Calculated properties

Compound & System & Theory & Remark & Result \\
\hline
0.25 ML O(hcp)/Ru(0001)-(2×2) & Br atom (bonded to Si, and to Ru of the surface; one of 3 alike) of intact adsorbed SiBr4, areal coverage of 0.99 per square nanometer & PBEsol ΔSCF on r²SCAN+rVV10 geometries & not checked against measurements; at best metastable, as a reacted form is lower & ΔBE(Br 3d5/2) vs. Br bonded to Si in SiBr$_{4}$(g) (adsorbate-free surface work function Φ added) -1.94 eV \\
bare Pt(111) & Br atom (bonded to 3 Pt of the surface) of reacted HBr (split into Br (on Pt) and H (on Pt)), coverage 0.94 per nm² & r²SCAN ΔSCF on r²SCAN+rVV10 geometries & not checked against measurements; other products may be lower & ΔBE(Br 3d5/2) vs. Br bonded to H in HBr(g) (adsorbate-free surface work function Φ added) -2.64 eV; Br 3d5/2 BE shift, initial-state part (adsorbate-free surface WF added, reference: Br bonded to H in gas-phase HBr) 1.79 eV; electronic relaxation part of the work-function-corrected bromine 3d5/2 XPS shift vs. Br attached to H in HBr vapour (Φ of the adsorbate-free surface added) -4.43 eV \\